r2SCAN+rVV10 with HSE06 band edges gives R-3m Ca2PI(0001) on P63/mmc WSe2(0001) a valence offset (film less substrate) of -0.427 eV and a conduction offset (film less substrate) of 0.482 eV.